First-principles data

Ga on Zr's site in amorphous ZrB2, mean over sites by r2SCAN (remark: not checked against measurements; a learned potential made the glass; only 2 sites gave a value; sites were chosen for an easy hop of the host's atom) -> hopping barrier to a neighbouring vacant Zr site 0.35 eV